Crystal	Symmetry	Case	Method	Result
IrPS	P21/c	(010) surface	r2SCAN	surface energy 1.38 J/m2
potassium hexafluorozirconate (K2ZrF6)	C2/c, No. 15	-	r2SCAN	formation energy -3.70 eV/atom
GdCu2Sn2	P4/nmm	-	r2SCAN	magnetic moment 0.00 μB/atom
SnKRbO3	C2/c, No. 15	-	HSE06	theoretical least direct gap 3.84 eV
CuSr2LiO4(101) surface	I4/mmm, No. 139	-	r2SCAN	surface energy 0.87 J/m2
Ca2MgSi2O7	P-421m	(101) surface	r2SCAN	ionization potential 5.89 eV
Sn3IrTh	I4mm, No. 107	-	r²SCAN+rVV10	formation energy -0.42 eV/atom
aluminum antimonate (AlSbO4)	Cmmm, No. 65	-	r2SCAN	formation energy -2.31 eV/atom
Cu4Pd4Th3	Immm, No. 71	-	PBEsol	formation energy -0.49 eV/atom
ordered Ga1.125Al0.875O3	P1, No. 1	-	HSE06	theoretical least direct gap 5.30 eV
NaC6	R-3m, No. 166	-	r²SCAN+rVV10	magnetic moment 0.00 μB/atom
Cu4KSe3	P4/mmm, No. 123	-	PBE	formation energy -0.36 eV/atom